Computed values

rhombohedral Mn$_3$IrH [No. 166] by DFT-r2SCAN -> E$_f$ -0.25 eV per atom